{"formula": "Ra2DyBiO6", "sg": "Fm-3m", "case": "temperature: 300", "xc": "r2SCAN", "lattice thermal conductivity in its best direction at 300 K by the Boltzmann equation in r2SCAN [W/(m K)]": 4.10, "mean lattice thermal conductivity with one isotope of each element at 300 K by the Boltzmann equation in r2SCAN [W/(m K)]": 4.11, "share of the heat-carrying phonons' scattering that is by four-phonon collisions at 300 K by the Boltzmann equation in r2SCAN [%]": 17, "free path beyond which half of the heat is carried at 300 K by the Boltzmann equation in r2SCAN [nm]": 10.1}
{"formula": "tetragonal NaLiI2", "sg": "#122", "xc": "r2SCAN", "electronic permittivity": 2.75, "lowest optical vibration at Γ [cm⁻¹]": 34, "highest vibration at Γ, with the longitudinal shift [cm⁻¹]": 303, "mean frequency of the polar vibrations [cm⁻¹]": 173}
{"formula": "CsCl-type FeSi", "xc": "r2SCAN", "volume [Å³ per atom]": 10.1}
{"formula": "orthorhombic LuHg3", "sg": "#63", "xc": "r2SCAN", "density [g/cm³]": 14.29, "energy above competing phases [meV/atom]": -37, "cohesive energy [eV/atom]": 1.75, "states at Fermi level [per eV per atom]": 0.43}
{"formula": "orthorhombic HfZrIr", "sg": "#69", "xc": "r²SCAN+rVV10, for the best-conducting or the mean polarisation", "remark": "above a zero of ε1 at 0.47 eV that is too damped to count", "energy of the lowest plasmon for the best-conducting or the mean polarisation [eV]": 10.12}
{"formula": "orthorhombic CaB3C4N", "sg": "#38", "xc": "HSE06", "computed band gap [eV]": 1.03}
{"formula": "orthorhombic Th3Tc2Ge3", "sg": "#63", "xc": "r2SCAN", "formation energy [eV per atom]": -0.59}
{"formula": "La3B2N3", "sg": "P2/m", "xc": "PBEsol, harmonic", "lowest optical phonon at Γ (negative if imaginary) by PBEsol [cm⁻¹]": 78, "highest phonon at Γ without the LO shift by PBEsol [cm⁻¹]": 1250, "lowest phonon among the waves that double the cell (negative if imaginary) by PBEsol [cm⁻¹]": 40, "most imaginary phonon (negative, or 0 if there is none) by PBEsol [cm⁻¹]": 0, "top of the phonon spectrum by PBEsol [cm⁻¹]": 1250, "mean phonon frequency by PBEsol [cm⁻¹]": 397}
{"formula": "trigonal Ag2IrBr6", "sg": "#162", "xc": "r²SCAN, for the best-conducting or the mean polarisation", "energy of the lowest plasmon for the best-conducting or the mean polarisation [eV]": 0.90}
{"formula": "orthorhombic LiPdSn", "sg": "#63", "xc": "a learned potential, quasi-harmonic to first order, on a structure that the potential relaxed and DFT didn't", "mean linear thermal expansion at 300 K by a learned potential [10⁻⁶/K]": 16.4, "mean Grüneisen parameter at 300 K by a learned potential": 1.84, "thermal pressure coefficient at 300 K by a learned potential [MPa/K]": 4.20, "thermal expansion along a at 300 K by a learned potential [10⁻⁶/K]": 28.4, "thermal expansion along b at 300 K by a learned potential [10⁻⁶/K]": -1.5, "thermal expansion along c at 300 K by a learned potential [10⁻⁶/K]": 22.4}
{"formula": "rhombohedral BiInSe2I", "sg": "#160", "case": "gap: HSE06, wavelength: 589, thickness: 500", "xc": "an independent-particle absorption spectrum (r²SCAN+rVV10, shifted to HSE06's gap)", "computed height of the onset of absorption above the band gap [eV]": 0.06, "spread of the onset of absorption between polarisations [eV]": 0.54, "absorption coefficient at 589 nm [per μm]": 3.04, "limiting solar efficiency of a film 500 nm thick [%]": 29.0, "refractive index at 589 nm": 3.56, "birefringence at 589 nm": 0.221}
{"formula": "beta-AgI", "sg": "P63mc", "xc": "r²SCAN+rVV10", "density [g/cm³]": 5.61, "cohesive energy [eV/atom]": 2.54, "measured": "density 5.68 g/cm³ (iodyrite); AgI (phase not stated): cohesive energy 2.3 eV per atom"}
{"formula": "monoclinic Sr2HgWO6", "sg": "#12", "xc": "r2SCAN", "formation energy [eV per atom]": -2.38}
{"formula": "hexagonal ScSe", "sg": "#194", "xc": "r2SCAN", "density [g/cm³]": 4.98, "energy above competing phases [meV/atom]": 26, "cohesive energy [eV/atom]": 5.09, "states at Fermi level [per eV per atom]": 0.58}
{"formula": "tetragonal LiThSb", "sg": "#129", "xc": "r2SCAN", "formation energy [eV per atom]": -0.80}
{"formula": "orthorhombic SiNF", "sg": "#29", "xc": "r²SCAN+D4", "magnetic moment [μB per atom]": 0.00}